DFT results

At the r²SCAN level, Ni3Rh2Se8 in C2/m shows a minimum nickel–selenium bond distance d_min of 2.38 angstrom and a minimum rhodium–selenium bond distance d_min of 2.39 angstrom.
According to r²SCAN, monoclinic In3Mg4Ni2 in No. 12 has a L* of 81, an a* coordinate in CIELAB color space of 2, a color parameter b* of -5 and a chroma (C*_ab) of 5.